{"compound": "TiTaRu4AlSi", "space_group": "P4/mmm", "system": "temperature: 300", "method": "Boltzmann equation in PET-MAD, on a structure that the potential relaxed and DFT didn't", "share of the lattice thermal conductivity that is tunnelling between modes at 300 K by the Boltzmann equation in a learned potential [%]": 0.94, "share of the heat-carrying phonons' scattering that is by four-phonon collisions at 300 K by the Boltzmann equation in a learned potential [%]": 4.6, "free path beyond which half of the heat is carried at 300 K by the Boltzmann equation in a learned potential [nm]": 36.7, "lattice thermal conductivity along a at 300 K by the Boltzmann equation in a learned potential [W/(m K)]": 20.36, "lattice thermal conductivity along b at 300 K by the Boltzmann equation in a learned potential [W/(m K)]": 20.36, "lattice thermal conductivity along c at 300 K by the Boltzmann equation in a learned potential [W/(m K)]": 16.32}
{"compound": "KBaSnNbO6", "space_group": "F-43m", "system": "temperature: 300", "method": "Boltzmann equation in PET-MAD, on a structure that the potential relaxed and DFT didn't", "share of the lattice thermal conductivity that is tunnelling between modes at 300 K by the Boltzmann equation in a learned potential [%]": 4.00, "share of the heat-carrying phonons' scattering that is by four-phonon collisions at 300 K by the Boltzmann equation in a learned potential [%]": 6.0, "free path beyond which half of the heat is carried at 300 K by the Boltzmann equation in a learned potential [nm]": 14.6, "lattice thermal conductivity along a at 300 K by the Boltzmann equation in a learned potential [W/(m K)]": 10.09, "lattice thermal conductivity along b at 300 K by the Boltzmann equation in a learned potential [W/(m K)]": 10.09, "lattice thermal conductivity along c at 300 K by the Boltzmann equation in a learned potential [W/(m K)]": 10.09}
{"compound": "NaIn4P3TeS", "space_group": "Imm2", "system": "temperature: 300", "method": "Boltzmann equation in PET-MAD, on a structure that the potential relaxed and DFT didn't", "share of the lattice thermal conductivity that is tunnelling between modes at 300 K by the Boltzmann equation in a learned potential [%]": 0.77, "share of the heat-carrying phonons' scattering that is by four-phonon collisions at 300 K by the Boltzmann equation in a learned potential [%]": 17.7, "free path beyond which half of the heat is carried at 300 K by the Boltzmann equation in a learned potential [nm]": 46.9, "lattice thermal conductivity along a at 300 K by the Boltzmann equation in a learned potential [W/(m K)]": 9.11, "lattice thermal conductivity along b at 300 K by the Boltzmann equation in a learned potential [W/(m K)]": 10.00, "lattice thermal conductivity along c at 300 K by the Boltzmann equation in a learned potential [W/(m K)]": 1.59}
{"compound": "GeSi2", "space_group": "Pmma", "system": "temperature: 300", "method": "Boltzmann equation in PET-MAD, on a structure that the potential relaxed and DFT didn't", "share of the lattice thermal conductivity that is tunnelling between modes at 300 K by the Boltzmann equation in a learned potential [%]": 0.35, "share of the heat-carrying phonons' scattering that is by four-phonon collisions at 300 K by the Boltzmann equation in a learned potential [%]": 5.7, "free path beyond which half of the heat is carried at 300 K by the Boltzmann equation in a learned potential [nm]": 238.1, "lattice thermal conductivity along a at 300 K by the Boltzmann equation in a learned potential [W/(m K)]": 53.65, "lattice thermal conductivity along b at 300 K by the Boltzmann equation in a learned potential [W/(m K)]": 52.19, "lattice thermal conductivity along c at 300 K by the Boltzmann equation in a learned potential [W/(m K)]": 22.74}
{"compound": "CsBiSb", "space_group": "C2/m", "system": "temperature: 300", "method": "Boltzmann equation in PET-MAD, on a structure that the potential relaxed and DFT didn't", "share of the lattice thermal conductivity that is tunnelling between modes at 300 K by the Boltzmann equation in a learned potential [%]": 15.84, "share of the heat-carrying phonons' scattering that is by four-phonon collisions at 300 K by the Boltzmann equation in a learned potential [%]": 22.2, "free path beyond which half of the heat is carried at 300 K by the Boltzmann equation in a learned potential [nm]": 3.6, "lattice thermal conductivity along a at 300 K by the Boltzmann equation in a learned potential [W/(m K)]": 0.39, "lattice thermal conductivity along b at 300 K by the Boltzmann equation in a learned potential [W/(m K)]": 0.54, "lattice thermal conductivity along c at 300 K by the Boltzmann equation in a learned potential [W/(m K)]": 0.40}
{"compound": "TiNI", "space_group": "Pmmn", "system": "temperature: 300", "method": "Boltzmann equation in PET-MAD, on a structure that the potential relaxed and DFT didn't", "share of the lattice thermal conductivity that is tunnelling between modes at 300 K by the Boltzmann equation in a learned potential [%]": 1.00, "share of the heat-carrying phonons' scattering that is by four-phonon collisions at 300 K by the Boltzmann equation in a learned potential [%]": 10.0, "free path beyond which half of the heat is carried at 300 K by the Boltzmann equation in a learned potential [nm]": 30.9, "lattice thermal conductivity along a at 300 K by the Boltzmann equation in a learned potential [W/(m K)]": 14.63, "lattice thermal conductivity along b at 300 K by the Boltzmann equation in a learned potential [W/(m K)]": 15.14, "lattice thermal conductivity along c at 300 K by the Boltzmann equation in a learned potential [W/(m K)]": 1.30}
{"compound": "Mg8Se2S13", "space_group": "P1", "system": "temperature: 300", "method": "Boltzmann equation in PET-MAD, on a structure that the potential relaxed and DFT didn't", "share of the lattice thermal conductivity that is tunnelling between modes at 300 K by the Boltzmann equation in a learned potential [%]": 56.64, "share of the heat-carrying phonons' scattering that is by four-phonon collisions at 300 K by the Boltzmann equation in a learned potential [%]": 12.0, "free path beyond which half of the heat is carried at 300 K by the Boltzmann equation in a learned potential [nm]": 2.1, "lattice thermal conductivity along a at 300 K by the Boltzmann equation in a learned potential [W/(m K)]": 0.95, "lattice thermal conductivity along b at 300 K by the Boltzmann equation in a learned potential [W/(m K)]": 0.95, "lattice thermal conductivity along c at 300 K by the Boltzmann equation in a learned potential [W/(m K)]": 0.93}
{"compound": "CuAu2O4", "space_group": "I41/a", "system": "temperature: 300", "method": "Boltzmann equation in PET-MAD, on a structure that the potential relaxed and DFT didn't", "share of the lattice thermal conductivity that is tunnelling between modes at 300 K by the Boltzmann equation in a learned potential [%]": 1.09, "share of the heat-carrying phonons' scattering that is by four-phonon collisions at 300 K by the Boltzmann equation in a learned potential [%]": 4.3, "free path beyond which half of the heat is carried at 300 K by the Boltzmann equation in a learned potential [nm]": 80.2, "lattice thermal conductivity along a at 300 K by the Boltzmann equation in a learned potential [W/(m K)]": 20.97, "lattice thermal conductivity along b at 300 K by the Boltzmann equation in a learned potential [W/(m K)]": 20.97, "lattice thermal conductivity along c at 300 K by the Boltzmann equation in a learned potential [W/(m K)]": 18.89}